First-principles data

Formula; Symmetry; System; Functional; Remark; Result
Si2N2O; Cmc21; interstitial Hf, in the lowest form on its migration path; r2SCAN meta-GGA; "the supercell may bias an open shell's anisotropy; not checked against measurements"; "minimum principal component of the elastic dipole tensor, charge state +2, Fermi level at the valence band maximum (positive for expansion) -6.5 eV; elastic dipole tensor, middle principal component, q = +2, EF at VBM, positive if the defect expands the lattice 0.7 eV; highest principal component of the elastic dipole tensor, P_max (charge state +2, Fermi level at the valence band maximum, positive for expansion of the host) 8.2 eV"
ordered Hf₀.₅Zr₀.₅O₂; Pc, no. 7; Y-for-Zr substitution neighboring a Mg-for-Hf substitution, ordered phase of the alloy, minimum-energy defect configuration at each q; DD-r2SCAN; not checked against measurements; "minimum principal component of the elastic dipole tensor, charge state -1, Fermi level at the valence band maximum (positive for expansion) 1.7 eV; elastic dipole tensor, middle principal component, q = -1, EF at VBM, positive if the defect expands the lattice 9.7 eV; highest principal component of the elastic dipole tensor, P_max (charge state -1, Fermi level at the valence band maximum, positive for expansion of the host) 19.3 eV"
diamond-cubic germanium; Fd3̄m, no. 227; As at a substitutional site neighboring As at a substitutional site, ground-state configuration in each charge state; HSE06 hybrid DFT; -; "lowest eigenvalue of the elastic dipole tensor in charge state 0 (positive for lattice expansion) 0.0 eV; median of the three elastic dipole tensor eigenvalues for the defect with charge 0 (positive when the crystal tends to expand) 0.0 eV; largest eigenvalue of the defect force-dipole tensor at charge 0 (positive when the defect expands the lattice) 7.2 eV"
alpha-alumina; -; Cl-for-O substitution neighboring a C-for-O substitution, ground-state configuration in each charge state; r2SCAN meta-GGA; "the supercell may bias an open shell's anisotropy; not checked against measurements"; "lowest eigenvalue of the elastic dipole tensor in charge state 0 (positive for lattice expansion) 20.3 eV; median of the three elastic dipole tensor eigenvalues for the defect with charge 0 (positive when the crystal tends to expand) 28.9 eV; largest eigenvalue of the defect force-dipole tensor at charge 0 (positive when the defect expands the lattice) 35.5 eV"
monoclinic gallium oxide; -; Zn-for-Ga substitution neighboring a Be-for-Ga substitution, ground-state configuration in each charge state; DD-r2SCAN; not checked against measurements; "lowest eigenvalue of the elastic dipole tensor in charge state 0 (positive for lattice expansion) -2.4 eV; median of the three elastic dipole tensor eigenvalues for the defect with charge 0 (positive when the crystal tends to expand) 1.1 eV; largest eigenvalue of the defect force-dipole tensor at charge 0 (positive when the defect expands the lattice) 3.0 eV"
cubic calcium fluoride; -; F interstitial neighboring an O-for-F substitution, ground-state configuration in each charge state; DD-r2SCAN; "the supercell may bias an open shell's anisotropy; not checked against measurements"; "minimum principal component of the elastic dipole tensor, charge state -1, Fermi level at the valence band maximum (positive for expansion) 5.1 eV; elastic dipole tensor, middle principal component, q = -1, EF at VBM, positive if the defect expands the lattice 6.3 eV; highest principal component of the elastic dipole tensor, P_max (charge state -1, Fermi level at the valence band maximum, positive for expansion of the host) 6.3 eV"
4H-silicon carbide; -; Sc-for-Si substitution neighboring a F-for-C substitution, ground-state configuration in each charge state; r2SCAN meta-GGA; not checked against measurements; "lowest eigenvalue of the elastic dipole tensor in charge state 0 (positive for lattice expansion) 3.5 eV; median of the three elastic dipole tensor eigenvalues for the defect with charge 0 (positive when the crystal tends to expand) 12.8 eV; largest eigenvalue of the defect force-dipole tensor at charge 0 (positive when the defect expands the lattice) 37.5 eV"
diamond cubic Si; Fd-3m; S on Si's site next to a vacancy of Si, in its lowest form at each charge; HSE06 hybrid DFT; -; "minimum principal component of the elastic dipole tensor, charge state -1, Fermi level at the valence band maximum (positive for expansion) -20.5 eV; elastic dipole tensor, middle principal component, q = -1, EF at VBM, positive if the defect expands the lattice -9.4 eV; highest principal component of the elastic dipole tensor, P_max (charge state -1, Fermi level at the valence band maximum, positive for expansion of the host) -5.1 eV"
baddeleyite-type hafnium oxide; -; W-for-Hf substitution neighboring a C-for-O substitution, ground-state configuration in each charge state; DD-r2SCAN; "the supercell may bias an open shell's anisotropy; not checked against measurements"; "minimum principal component of the elastic dipole tensor, charge state -2, Fermi level at the valence band maximum (positive for expansion) 1.7 eV; elastic dipole tensor, middle principal component, q = -2, EF at VBM, positive if the defect expands the lattice 4.6 eV; highest principal component of the elastic dipole tensor, P_max (charge state -2, Fermi level at the valence band maximum, positive for expansion of the host) 14.6 eV"
wurtzite aluminum nitride; P6₃mc, no. 186; Mg-for-Al substitution neighboring a Hf-for-Al substitution, ground-state configuration in each charge state; r2SCAN meta-GGA; not checked against measurements; "minimum principal component of the elastic dipole tensor, charge state -1, Fermi level at the valence band maximum (positive for expansion) 9.3 eV; elastic dipole tensor, middle principal component, q = -1, EF at VBM, positive if the defect expands the lattice 23.5 eV; highest principal component of the elastic dipole tensor, P_max (charge state -1, Fermi level at the valence band maximum, positive for expansion of the host) 24.2 eV"
cubic gallium arsenide; -; Zn-for-Ga substitution neighboring a Te-for-As substitution, ground-state configuration in each charge state; DD-r2SCAN; -; "lowest eigenvalue of the elastic dipole tensor in charge state 0 (positive for lattice expansion) 4.6 eV; median of the three elastic dipole tensor eigenvalues for the defect with charge 0 (positive when the crystal tends to expand) 5.5 eV; largest eigenvalue of the defect force-dipole tensor at charge 0 (positive when the defect expands the lattice) 5.5 eV"
rutile tin dioxide; P4₂/mnm, no. 136; Sb-for-Sn substitution neighboring an Al-for-Sn substitution, ground-state configuration in each charge state; DD-r2SCAN; "the supercell may bias an open shell's anisotropy; not checked against measurements"; "minimum principal component of the elastic dipole tensor, charge state +1, Fermi level at the valence band maximum (positive for expansion) -21.2 eV; elastic dipole tensor, middle principal component, q = +1, EF at VBM, positive if the defect expands the lattice -16.7 eV; highest principal component of the elastic dipole tensor, P_max (charge state +1, Fermi level at the valence band maximum, positive for expansion of the host) -3.9 eV"
ZrSiO4; I41/amd; N on O's site next to Y on Zr's site, in its lowest form at each charge; HSE06 hybrid DFT; "the pair may not be bound; the supercell may bias an open shell's anisotropy; not checked against measurements"; "minimum principal component of the elastic dipole tensor, charge state -1, Fermi level at the valence band maximum (positive for expansion) 13.2 eV; elastic dipole tensor, middle principal component, q = -1, EF at VBM, positive if the defect expands the lattice 15.8 eV; highest principal component of the elastic dipole tensor, P_max (charge state -1, Fermi level at the valence band maximum, positive for expansion of the host) 18.6 eV"
hexagonal gallium nitride; -; missing N atom neighboring a Be-for-Ga substitution, ground-state configuration in each charge state; DD-r2SCAN; not checked against measurements; "lowest eigenvalue of the elastic dipole tensor in charge state 0 (positive for lattice expansion) -14.7 eV; median of the three elastic dipole tensor eigenvalues for the defect with charge 0 (positive when the crystal tends to expand) -14.7 eV; largest eigenvalue of the defect force-dipole tensor at charge 0 (positive when the defect expands the lattice) -2.2 eV"
monoclinic ZrO2; P21/c; Sr on Zr's site next to interstitial F, in its lowest form at each charge; r2SCAN meta-GGA; not checked against measurements; "minimum principal component of the elastic dipole tensor, charge state -3, Fermi level at the valence band maximum (positive for expansion) 17.1 eV; elastic dipole tensor, middle principal component, q = -3, EF at VBM, positive if the defect expands the lattice 17.9 eV; highest principal component of the elastic dipole tensor, P_max (charge state -3, Fermi level at the valence band maximum, positive for expansion of the host) 28.8 eV"
bixbyite yttrium oxide; -; Ru interstitial, at the global minimum of its migration energy profile; HSE06 hybrid DFT; "the supercell may bias an open shell's anisotropy; not checked against measurements"; "minimum principal component of the elastic dipole tensor, charge state +2, Fermi level at the valence band maximum (positive for expansion) 3.9 eV; elastic dipole tensor, middle principal component, q = +2, EF at VBM, positive if the defect expands the lattice 3.9 eV; highest principal component of the elastic dipole tensor, P_max (charge state +2, Fermi level at the valence band maximum, positive for expansion of the host) 10.5 eV"